Compound  Symmetry  Case  Functional  Remark  Result
am-SiO<sub>2</sub> with a surface OH concentration of 4.1 per nm²  -  C atom (in a molecule with no bond to the surface; bonded to 2 H and 2 C) of intact adsorbed (3-aminopropyl)triethoxysilane, surface coverage 0.69 nm⁻²  PBEsol ΔSCF on r2SCAN+rVV10 geometries  not checked against measurements; one small patch, and a learned potential made the glass; the surface is metastable, as it has a lower form  core-level C 1s binding-energy shift (relative to C bonded to 2 H and 2 C in gaseous APTES) 0.40 eV
low-density amorphous structure of InGaZnO<sub>4</sub> at 5.24 grams per cubic centimetre  -  Ga atom (neighbours O at 1.81, 1.82, 1.87 and 1.92 Å; nearest metal Zn at 2.88 Å; 4.72 Å from the defect) at an O vacancy (charge +1; the missing O was bonded to 1 In, 1 Ga and 1 Zn; nearest metals In at 2.3 Å, Zn at 2.6 Å, Zn at 2.8 Å, Ga at 2.9 Å and In at 3.1 Å)  HSE06 on r2SCAN geometries  not checked against measurements; a learned potential made the glass; it may ionize in a larger cell; this method's Ga and In couplings were 30 to 70% too small in two measured radicals; the isotropic part lacks core polarization; this form is never the stable one in HSE06  isotropic ⁶⁹Ga hyperfine interaction A<sub>iso</sub> 84.9 MHz; principal value of A(⁶⁹Ga) with the smallest magnitude 81.5 MHz; principal ⁶⁹Ga HFCC (middle in magnitude) 81.8 MHz; principal ⁶⁹Ga hyperfine coupling constant of largest magnitude 91.6 MHz
a-InZnO (In:Zn = 1:5)  -  Zn atom (bonded to 4 O; 3.07 Å from the defect) at an O vacancy holding two H (charge 0; as two H on metals; the missing O was bonded to 1 In and 3 Zn; nearest metals Zn at 2.0 Å, Zn at 2.1 Å, In at 2.4 Å, Zn at 2.6 Å and Zn at 2.6 Å)  r2SCAN  not checked against measurements; a learned potential made the glass; with the core hole its sign may differ  initial-state contribution to the Zn 1s binding energy shift from the average over Zn atoms in the defect-free film 0.14 eV; Zn 1s binding energy shift without final-state effects, relative to the same atom in the absence of the defect -0.01 eV
amorphous phase of In-Ga-Zn-O with 4:2:3 cation stoichiometry  -  O atom (bonded to 1 In and 3 Zn at 1.98 to 2.16 Å), non-defective cell, melt-quench realization 4  HSE06 on r2SCAN geometries  such values missed their lab check; a learned potential made the glass; the sign means little, as η is near 1  NQCC C_Q for ¹⁷O 2.39 MHz
gas-phase reaction Al(iBu)Cl2 → AlCl2 + iBu  -  -  CCSD(T)//PBE0-D3(BJ)  not checked against measurements  bond-breaking enthalpy at 298 K 334.6 kJ mol⁻¹
hydroxylated (-111) surface of monoclinic HfO<sub>2</sub> with 2.3 terminal and 2.3 bridging OH groups per nm²  -  surface O atom (bonded to 3 Hf, and to Hf of the adsorbate; 1.3 Å below the adsorbate-free surface's top heavy atom) beside the adsorbed product of the step O-Hf(NMe2)3* → O-Hf(NMe2)(NMeCH2)* + HNMe2 (earlier: Hf(NMe2)4 binds at O-H and loses NMe2 as HNMe2), surface coverage 0.76 nm⁻²  r2SCAN on r2SCAN+rVV10 geometries  the product may have lower forms  net Bader charge of the oxygen atom in the ground state -1.34 e; atoms-in-molecules (AIM) charge on O with the core vacancy present and its charge counted -0.82 e
the gas-phase reaction GaF3(OH2) → GaF3 + H2O  -  -  PBE0-D3(BJ)  -  Ga-O bond length to the leaving ligand in the reactant 2.042 Å; total Wiberg-Mayer bond order to the leaving ligand 0.34; relaxed force constant of the dissociating bond 104 N/m; total Bader charge of the departing ligand in the reactant complex 0.10 e; D<sub>e</sub> to unrelaxed fragments 122 kJ mol⁻¹
single Cu adatom on the Ru(0001) surface alloy with 25 at.% Bi in the outermost layer  -  -  RPBE  not checked against measurements; the clean slab's structure differs between functionals; the added element's arrangement is assumed  hopping diffusion barrier E<sub>hop</sub> along the lowest-barrier direction 0.541 eV; adatom–surface atom exchange barrier, E<sub>ex</sub> 0.632 eV
reaction Ti(N(CH3)2)2(CH3)Cl* + H* → Ti(N(CH3)2)2Cl* + CH4* on Al-terminated Al3Ti(110)  -  -  r2SCAN+rVV10//rev-vdW-DF2  the same calculation in rev-vdW-DF2 missed its lab check  energy barrier measured from the isolated adsorbed reactants 0.80 eV
Si(100)-(2×1) with two H per dimer, one on each dimer atom  -  reaction [C4H10O3P]* + Ru(tmm)(CO)3 → [C4H10O3P]Ru(tmm)(CO)2* + CO (Ru(tmm)(CO)3 = tricarbonyl(trimethylenemethane)ruthenium) at a full inhibitor layer of butylphosphonic acid (bound by BuPO3H2 + H* → PC4H10O3* + H2; 5.1 per nm²), supercell area of 1.18 nm²  rev-vdW-DF2//r2SCAN+rVV10  not checked against measurements; from a constrained structure, not a true saddle  ΔE<sub>TS</sub> (vs. separated reactants) 5.79 eV; activation barrier from the adsorbed state 6.18 eV
aqueous conversion of [HfCl(OH)2(H2O)4]⁺ (pentagonal bipyramidal, singlet) to [HfCl(OH)2(H2O)5]⁺ (dodecahedral, singlet)  -  mass-balanced with liquid-phase water  LC-ωPBE-D3(BJ)/SMD//B3LYP-D4 with no outer waters  not checked against measurements  standard ΔG at 25 °C 22.1 kJ mol⁻¹
bare Mo(110)  -  F atom (bonded to 3 Mo of the surface; one of 6 alike) of reacted SF6 (split into S (on Mo) and 6 × F (on Mo)), coverage 0.89 per nm²  r2SCAN on r2SCAN+rVV10 geometries  other products may be lower  net Bader charge of the fluorine atom in the ground state -0.74 e; atoms-in-molecules (AIM) charge on F with the core vacancy present and its charge counted -0.07 e; gain in QTAIM electron population of the adsorbate due to the core hole (exaggerates the charge transfer) 0.38; peak-to-peak variation of the initial-state fluorine 1s shift among like atoms 0.16 eV
(2×2)-O_fcc/Ir(111) at θ_O = 0.25  -  surface Ir atom (bonded to 12 Ir; 3.4 Å below the surface's top heavy atom; one of 16 alike)  r2SCAN+rVV10  -  Ir-Ir bond length (min) 2.67 Å; max. Ir-Ir bond distance 2.77 Å
isolated system of one neutral beryllium atom and one neutral technetium atom  -  lowest electronic state found, unrestricted calculation  scalar-relativistic r2SCAN  -  number of excess majority-spin electrons at a distance of 0.35 Å 1; number of excess majority-spin electrons at a distance of 0.4 Å 1; number of excess majority-spin electrons at a distance of 0.45 Å 1; number of excess majority-spin electrons at a distance of 0.5 Å 1; number of excess majority-spin electrons at a distance of 0.6 Å 1; number of excess majority-spin electrons at a distance of 0.7 Å 1
Ge(100)-(2×1), OH + H on every dimer, non-alternating (all OH on the same side of the dimer row)  -  reaction O-H* + SiH3(NiPr2) → O-SiH3* + HNiPr2 (first ligand exchange), surface supercell of 1.28 nm²  ωB97M-V//r2SCAN+rVV10  r2SCAN+rVV10 missed its lab check on barriers; a higher saddle may lie on the way  activation energy from the adsorbed state 0.60 eV; relative energy of the transition state (zero = separated reactants) -0.18 eV
gas-phase dissociative electron attachment e⁻ + BHMeCl → BMeCl + H⁻  -  -  B2GP-PLYP-D3(BJ)//ωB97X-D3(BJ)  not checked against measurements  thermochemical threshold E<sub>th</sub>(0 K) 3.85 eV
clean TiN(100) surface  -  MoOCl4 adsorbed on a full inhibitor layer of butylphosphonic acid (bound by BuPO3H2 → PC4H10O3* + ½ H2; 5.6 per nm²), supercell area of 1.78 nm²  r2SCAN+rVV10  the adsorbed precursor is ionized, so this holds only at about one per cell  shortest molybdenum–hydrogen distance, from the molecule to an inhibitor 2.89 Å; vertical position of the precursor's Mo atom relative to the topmost non-hydrogen atom of the unperturbed layer, positive above 3.1 Å; net QTAIM (Bader) charge of the adsorbed species -0.65 e
MgO  Fm-3m  B<sub>Mg</sub>, charge state -1, off-center B, free-carrier scattering neglected, defect concentration 1×10²⁰ cm⁻³  r2SCAN + T-matrix and Boltzmann transport  this method missed its lab check on dopants that give free carriers; the defect's scattering is probably a little low  ⟨τ<sub>ph</sub>-def⁻¹⟩ at 2 THz 1.1 ns⁻¹; ⟨τ<sub>ph</sub>-def⁻¹⟩ at 3 THz 7.8 ns⁻¹; ⟨τ<sub>ph</sub>-def⁻¹⟩ at 4 THz 50 ns⁻¹; ⟨τ<sub>ph</sub>-def⁻¹⟩ at 6 THz 180 ns⁻¹; ⟨τ<sub>ph</sub>-def⁻¹⟩ at 8 THz 170 ns⁻¹; ⟨τ<sub>ph</sub>-def⁻¹⟩ at 12 THz 210 ns⁻¹
molybdenite (MoS<sub>2</sub>)  P6<sub>3</sub>/mmc  Sb<sub>S</sub>  DD-RSH-CAM  may be too deep; this method missed its lab check  acceptor ionization energy (0/1-) 0.15 eV; transition level ε(0/1-) measured down from the CBM 1.32 eV
gas-phase ion-pair formation e⁻ + NtBu → (CH3)2CN⁺ (rearranged) + CH3⁻ + e⁻  -  parent molecule: tert-butylnitrene  ωB97M-V//ωB97X-D3(BJ)  not checked against measurements  thermochemical threshold E<sub>th</sub>(0 K) 6.91 eV
N vacancy near the interface of a SiO<sub>2</sub> layer on top of Si<sub>3</sub>N<sub>4</sub>  -  1.1 Å from interface 1 on the amorphous SiO<sub>2</sub> side  TASK  one site in one model; shallow levels aren't counted; the defect moves or rebonds away from this site; probably a metastable form  q(E<sub>F</sub> = E<sub>VBM</sub>), a-Si<sub>3</sub>N<sub>4</sub> 1 e; most stable charge state when E<sub>F</sub> lies at the CBM of a-Si<sub>3</sub>N<sub>4</sub> -1 e
Cl-terminated Ge(001)-(2×1)  -  reaction C (second layer) + Ge (top layer) → C (top layer) + Ge (second layer) (direct exchange between the top two layers; the two bonded atoms swap places directly, with no adatom or vacancy to help), surface supercell of 2.56 nm²  RPBE//r2SCAN+rVV10  not checked against measurements  reaction energy ΔE 0.56 eV
amorphous In-Ga-Zn oxide (In:Ga:Zn = 1:3:2)  -  24 Zn atoms, defect-free, quenched sample 2  r2SCAN with semicore states  such values missed their lab check; a learned potential made the glass  overall mean magnitude of the ⁶⁷Zn NMR quadrupolar coupling C_Q 22.9 MHz; mean absolute ⁶⁷Zn quadrupolar coupling constant C_Q over the 19 sites coordinated by 4 O atoms 23.5 MHz; mean absolute ⁶⁷Zn quadrupolar coupling constant C_Q over the 4 sites coordinated by 5 O atoms 23.2 MHz
amorphous Si3N4 with 4.3 NH2 and 4.3 NH per nm²  -  reaction EtOH → OEt* + H* (by O-H scission, opening one of the surface's Si-N bonds; EtOH = ethanol), 1.16 nm² cell  r2SCAN+rVV10  this method missed its lab check on barriers; its edge-sharing tetrahedra may be unusually reactive; one patch of a glass that a learned potential made; the slab has a lower form  activation barrier from the adsorbed state 1.29 eV; ΔE<sub>TS</sub> (vs. separated reactants) 0.41 eV
gas-phase reaction Mo(CO)5 + SiH3NHSiH3 → MoH(N(SiH3)2)(CO)5  -  second reactant: a molecular model of an imide bridge; surface modeled: silicon nitride  PBE0-D3(BJ)//ωB97X-D3(BJ)  not checked against measurements  activation enthalpy at 298 K relative to the separated reactants on the singlet surface 82.4 kJ mol⁻¹
gaseous Hf(OSi(OSiH3)2(cyclo[CHCHCHCHCH]))Cl3  -  -  ωB97X-D3(BJ)  -  molecular dipole moment 3.51 D
bixbyite In<sub>2</sub>O<sub>3</sub>  Ia-3  nearest-neighbor Vac<sub>O</sub>–Mg<sub>In</sub> pair, charge +2, spin 1/2, on the In site with 6 O at a mean 2.19 Å, about C1 symmetry, nucleus: In with 6 O at 2.17 to 2.19 Å, 3.68 Å from the atom with the most spin  PBEsol on HSE06 geometries  the isotropic part lacks core polarization  A<sub>iso</sub>(¹¹⁵In) -51.8 MHz; anisotropic ¹¹⁵In hyperfine interaction constant b (A∥ = a + 2b) -0.97 MHz
gas-phase EI fragmentation InH<sub>2</sub>(NiPr<sub>2</sub>) + e⁻ → [InH(NiPr<sub>2</sub>)]⁺ + H + 2e⁻  -  -  ωB97M-V//ωB97X-D3(BJ)  not checked against measurements  thermochemical threshold E<sub>th</sub>(0 K) 8.89 eV
elementary step CHNH<sub>2</sub>* + * → CHNH* + H* on Pt(111)  -  -  harmonic transition-state theory on RPBE//rev-vdW-DF2  -  log10 k<sub>fwd</sub> (s⁻¹) at 200 °C 4.5; log10 k<sub>fwd</sub> (s⁻¹) at 300 °C 6.1; log10 k<sub>fwd</sub> (s⁻¹) at 400 °C 7.2; common logarithm of the rate constant of the back reaction in s⁻¹ per site, at 300 °C and unit coverages 5.2
transition state for gas-phase ligand exchange between AlF<sub>3</sub> and Si<sub>2</sub>H<sub>6</sub> to give AlHF<sub>2</sub> and SiH<sub>3</sub>SiH<sub>2</sub>F  -  via the spin-singlet route  ωB97X-D3(BJ)  -  length of the breaking Al–F bond 1.77 Å; bond order (Mayer) of the Al–F bond undergoing cleavage 0.67; length of the breaking Si–H bond 1.78 Å; bond order (Mayer) of the Si–H bond undergoing cleavage 0.41; bond-forming Al···H distance 1.66 Å; Mayer bond index for the forming Al-H bond 0.54
the reaction Rh(CH2CHCH2)2* + H* → Rh(CH2CHCH2)* + CH3CHCH2* on Al/Rh-terminated RhAl(110)  -  -  harmonic transition-state theory on r2SCAN+rVV10//rev-vdW-DF2  the same calculation in rev-vdW-DF2 missed its lab check on barriers  200 °C forward rate constant per site at unit coverages, log10(k/s⁻¹) 2.7; 300 °C forward rate constant per site at unit coverages, log10(k/s⁻¹) 4.7; 400 °C forward rate constant per site at unit coverages, log10(k/s⁻¹) 6.0; common logarithm of the rate constant of the back reaction in s⁻¹ per site, at 300 °C and unit coverages 7.6
solid Cu(C8H14NO)2 (C8H14NO has SMILES CC([O-])=CC(C)=NC(C)C)  -  molecular crystal, space group C2/c, Z = 2 in the primitive cell  rev-vdW-DF2  this method missed its lab check on differences between like compounds; probably too high, as the crystal has no thermal expansion or disorder  subl. entropy (298 K, 1 bar) 234 J/(mol K)